Simulation summary

[harmonic transition-state theory on optB88-vdW//rev-vdW-DF2] CCHCHC(C)O(ads) → CCHCHCC(ads) + O(ads) on the Rh(211) surface (remark: the same calculation in rev-vdW-DF2 missed its lab check on barriers): log10 of the forward rate constant in s⁻¹ (200 °C) = -1.0, log10 of the forward rate constant in s⁻¹ (300 °C) = 1.5, log10 of the forward rate constant in s⁻¹ (400 °C) = 3.3, log10 of the backward rate constant in s⁻¹ (300 °C, per site at unit coverages) = 1.8
[r2SCAN-D4//ωB97X-D3(BJ)] Ru(CO)₂ → Ru(CO) + CO (gas phase) (remark: not checked against measurements): bond dissociation energy at 0 K = 2.06 eV
[r²SCAN] amorphous In-Ga-Zn-O (In:Ga:Zn = 1:1:2), Zn atom (bonded to 4 O at 1.87 to 2.08 Å), melt-quench model no. 4, without defects (remark: such values missed their lab check; a learned potential made the glass): quadrupole coupling C_Q of ⁶⁷Zn = -26.8 MHz, field-gradient asymmetry η = 0.47
[binary-encounter-Bethe (BEB) theory on Hartree-Fock orbitals with an ωB97M-V threshold] gaseous MgCl(NHMe), name: chloro(methylamido)magnesium (remark: not checked against measurements): peak total electron-impact ionization cross section = 11.3 Å², electron energy at the peak of the ionization cross section = 68 eV
[G0W0 from r2SCAN + r2SCAN+rVV10 relaxation energies] wurtzite CdS, Ru at the Cd position (RuCd) (remark: less sure for a partly filled d or f shell; not converged with the cell's size; not checked against measurements): transition level above valence band (+2/+1) = 1.00 eV
[r²SCAN] a-InGaZnO₄ obtained at a quenching rate of 3 K ps⁻¹, Ga atom (bonded to 4 O; 3.05 Å from the defect) at an O vacancy holding two H (charge 0; as two H on metals; the missing O was bonded to 1 In, 1 Ga and 1 Zn; nearest metals Zn at 2.1 Å, In at 2.1 Å, Zn at 2.7 Å, Ga at 3.0 Å and Ga at 3.1 Å) (remark: such values missed their lab check; a learned potential made the glass): quadrupole coupling C_Q of ⁷¹Ga = 12.5 MHz, field-gradient asymmetry η = 0.54
[r2SCAN+rVV10] bare Ge(100) p(2×2) surface with tilted dimers, Cl atom (in BCl2; bonded to B; one of 2 alike) of reacted BCl3 (split into BCl2 (on Ge) and Cl (on Ge)), coverage = 0.78/nm2 (remark: other products may be lower): bond length Cl-B = 1.74 Å, height above the adsorbate-free surface's top heavy atom = 2.4 Å
[PBEsol on rescaled r2SCAN geometries] CuAl2 [I4/mcm], free-standing 1.48 nm diameter [100] nanowire, 72 atoms per repeat, as Al48Cu24 (remark: this method missed its lab check on elements' work functions; partly reconstructed from the ideal cut): work function = 4.29 eV
[r2SCAN+rVV10] β-Si₃N₄(0001) with 6.0 NH₂/nm² and 6.0 NH/nm², band of the antisymmetric N-H stretch of hydrogen-bonded NH2 bonded to two Si (one mode per cell) at the reacting site after the step N-MoCl4* + NH3 → N-MoCl3(NH2)* + HCl (earlier: MoCl5 binds at N-H and loses Cl as HCl; one surface proton had also moved), 1.5 nm² surface cell (remark: not checked against measurements; the product may have lower forms): infrared intensity (per cell, field normal to the surface) = 0.4 km/mol
[r2SCAN+rVV10] 0.25 ML O(hcp)/Ru(0001)-(2×2), surface Ru atom (bonded to 9 Ru, and to Se of the adsorbate; 1.2 Å below the adsorbate-free surface's top heavy atom) beside intact adsorbed H2Se, coverage = 0.99/nm2 (remark: at best metastable, as a reacted form is lower): shortest bond length Ru-Ru = 2.58 Å, longest bond length Ru-Ru = 2.72 Å, bond length Ru-Se (to the adsorbate) = 2.52 Å
[rev-vdW-DF2 with HSE06 band edges] α-Al₂O₃ [R3̄c], Mo in an interstitial position (Moᵢ), Δμi = 0 for all elements, relative to the elemental phases (remark: a lower state may be missing; an unsure finite-size correction; not checked against measurements): formation energy with Fermi level in mid gap = 9.09 eV, most stable charge with Fermi level in mid gap = 2 e
[ωB97M-V//ωB97X-D3(BJ)] bimolecular gas-phase abstraction step CH₃ + SiHCl₃ → CH₃Cl + SiHCl₂ (remark: this method missed its lab check on activation energies): activation enthalpy at 298 K (from separated reactants, doublet path) = 139.3 kJ/mol
[LDA] wurtzite GaN alloyed with Ca and Hf at 8.33% and 8.33% of the cation sites, respectively, stress-free, Ga₄₀Ca₄Hf₄N₄₈ SQS supercell, one configuration (remark: not checked against measurements): lattice constant a = 3.235 Å, lattice constant c = 5.183 Å
[RPBE + harmonic transition-state theory on rescaled rev-vdW-DF2 geometries and vibrations] outward diffusion of B at the ferromagnetic Co(0001) surface, 2.1 B/nm², most stable site at 2.15–4.3 Å depth → most stable site at depth ≤ 2.15 Å (remark: not checked against measurements; a lower route may have been missed): log10 of the rate constant in s⁻¹ (200 °C) = -4.0, log10 of the rate constant in s⁻¹ (300 °C) = -1.0, log10 of the rate constant in s⁻¹ (400 °C) = 1.1
[rev-vdW-DF2] bare Cu(111) surface, ordered monolayer of the phosphonic acid C11H25O3P (R-PO(OH)2 → RPO3H* + ½ H2, R = undecyl), 1-molecule cell, 4.55 molecules/nm² (remark: this kind of calculation missed its lab check; such tilts were far too large): tilt of the tails from the surface normal = 39 degrees
[ωB97M-V//ωB97X-D3(BJ)] gas-phase dissociation GeCl3(SMe)⁻ → GeCl2(SMe)⁻ + Cl (remark: not checked against measurements): dissociation energy at 0 K = 2.01 eV
[RPBE//r2SCAN+rVV10] ZnF2(110), reaction ZnH* + F* → Zn vacancy + ZnHF(g) at a top Zn atom (originally bonded to 5 F), 1.65 nm² cell (remark: not checked against measurements; a state may be metastable): desorption energy of the etch product = 1.05 eV
[transition-state theory on r2SCAN+rVV10] clean Mo(110) surface, MoO2Cl2 adsorbed on a full inhibitor layer of trimethoxy(phenyl)silane (bound by SiPh(OMe)3 → SiC9H13O3* + ½ H2; 1.3 per nm²), less one molecule per cell,, surface cell area 1.54 nm², p = 10 Pa (remark: not checked against measurements; with estimated vibrations): log10 of the equilibrium fractional coverage by the intact molecule, ignoring reactions (400 °C) = 0.0
[r2SCAN+rVV10] SiCl4 adsorbed on GaN(0001), with OH on three in four of the top Ga atoms and H2O on the rest, coverage 0.95 per nm², intact (remark: partly dissociated, with a bond stretched by over 18%; the slab has an unscreened polarization field; the surface is metastable, as it has a lower form; at best metastable, as a reacted form is lower in r2SCAN+rVV10; a bond of the surface opens): shortest bond from adsorbate Si to surface O = 1.60 Å, shortest hydrogen bond (O-H···Cl, from the surface's H to the acceptor) = 1.91 Å, largest change in Si-Cl bond length on adsorption = 0.366 Å
[PBE0-D3(BJ)] gas-phase reaction Si(OtBu)4 + H2O → Si(OH)(OtBu)3 + tBuOH (remark: not checked against measurements; the barrier from the reactants' complex may be much higher): activation enthalpy at 298 K (one step, from separated reactants) = 122.2 kJ/mol, activation entropy at 298 K and 1 bar (one step, from separated reactants) = -160 J/(mol K)
[r2SCAN+rVV10] a free-standing (110) film of 6 cation layers cut from α-PbO2-type (Pbcn) SnO2, indexed on a 4.7 × 5.7 × 5.2 Å cell, bare (remark: not checked against measurements): mean bond length in cation layer 1 (counted from the surface, mean of both faces) = 2.048 Å, mean bond length in cation layer 2 (counted from the surface, mean of both faces) = 2.060 Å, mean bond length in cation layer 3 (counted from the surface, mean of both faces) = 2.063 Å
[PBEsol ΔSCF on HSE06 geometries] (001)Si/Si₄O₅N₂ structure, O atom (bonded to 2 Si at 1.63 to 1.65 Å with an angle of 121°; 3.4 Å from the defect's centre; 1.8 Å into the Si from the interface) at a Si dangling bond (backed by three Si, a model of the Pb1 centre) (charge 0; spin moment 1 μB; 1.1 Å into the Si from the interface) in a stack (remark: atoms' shifts narrowly missed their lab check; one small model of the interface; the mean of any spin-split line): core-level O 1s binding-energy shift (relative to the same atom without the defect) = -0.07 eV
[r2SCAN+rVV10] initially bare InP(110), after adsorbing 2.7 F per nm², 1.47 nm² cell (remark: a rebuilt layer, which a real surface needn't reach; from a provisional projection): mean F-P ICOHP (added F bonded to 1 P) = -8.28 eV, mean F-P bond order ICOBI (added F bonded to 1 P) = 0.69
[RPBE ΔSCF on r2SCAN+rVV10 geometries] clean (100)-oriented TiN surface, O atom (bonded to Mo, and to Ti of the surface; one of 2 alike) of intact adsorbed MoO2Cl2, coverage = 0.86/nm2 (remark: its lab check passed, but had no case like this): core-level O 1s binding energy (from the Fermi level, calibrated to one measured line) = 529.85 eV
[rev-vdW-DF2//r2SCAN+rVV10] hydrogen-terminated silicon (110) with one Si-H bond per top-layer atom, etch step (*Si)(*SiH)2SiH + H2O(g) → (*Si)(*SiH)SiH(OH) + *SiH2 (H2O breaking the Si-Si chain bond), cell area 1.25 nm² (remark: not checked against measurements): adsorption energy before reaction (negative if bound) = -0.13 eV, reaction energy (from the separated reactants to the product) = 0.26 eV
[DD-r2SCAN] alpha-quartz SiO₂, F at the O position neighboring F in an interstitial position (F_O–Fᵢ), lowest-energy structure taken separately for each charge (remark: not checked against measurements): lowest principal value of the elastic dipole (positive if it expands the crystal) (charge 0) = 2.8 eV, middle principal value of the elastic dipole (positive if it expands the crystal) (charge 0) = 7.9 eV, highest principal value of the elastic dipole (positive if it expands the crystal) (charge 0) = 11.2 eV
[r2SCAN on r2SCAN+rVV10 geometries] a free-standing (111) film of 5 cation layers cut from polar orthorhombic (Pca21) HfO2, polar axis c, at -3% biaxial strain, with 1 × (OH⁻ added on the positive face and H⁺ added on the negative face) per 42 Å² cell (remark: not checked against measurements; rough, as the bare film leaves this phase): energy change from the bare film (per pair of charges put on the faces, taking up H2O, negative if favorable) = -1.863 eV
[r2SCAN-D4//ωB97X-D3(BJ) (ωB97X-V for some structures)] reactant complex of the gas-phase reaction Ru(cymene) + Si(OH)(NH2)3 → RuH(OSi(NH2)3)(cymene), triplet; second reactant: a molecular model of a silanol on nitride; surface modeled: silicon nitride; cymene: p-cymene (remark: not checked against measurements): enthalpy at 298 K relative to the separated reactants = -131.6 kJ/mol
[transition-state theory on r2SCAN+rVV10] amorphous Si4O5N2, one CO2 molecule (remark: not checked against measurements; a learned potential made the glass; for the intact gas, which may also react with the glass; uncertain by an order of magnitude or more; a real film may be far more permeable): log10 of the permeability in mol/(m s Pa) (dilute gas, 25 °C, median over 5 cells) = -40.2, log10 of the permeability in mol/(m s Pa) (dilute gas, 200 °C, median over 5 cells) = -31.2, log10 of the permeability in mol/(m s Pa) (dilute gas, 400 °C, median over 5 cells) = -26.5, log10 of the permeability in mol/(m s Pa) (dilute gas, 900 °C, median over 5 cells) = -21.7
[HSE] polar orthorhombic (Pca21) Hf0.75Zr0.25O2 with Al on 12.5% of the cation sites and compensating vacancies on 3.12% of the O sites, stress-free, one quasi-random Hf21Zr7Al4O62 cell, single domain, axis 1 the long one and 3 along the polarization as counted from fluorite (remark: not checked against measurements): elastic constant C44 = 82 GPa, elastic constant C55 = 24 GPa, elastic constant C66 = 78 GPa
[PBE0-D3(BJ)//ωB97X-D3(BJ)] gas-phase ion-pair formation e⁻ + BMe2(OiPr) → BMe2⁺ + OiPr⁻ + e⁻ (remark: not checked against measurements): thermochemical threshold energy at 0 K = 10.11 eV
[r²SCAN] cubic Al [Fm3̄m], uniaxial strain εzz, z ⊥ (100), εxx = εyy = εxy = 0: strain energy (at 18% tensile strain) = 149.9 meV/atom, strain energy (at 21% tensile strain) = 190.6 meV/atom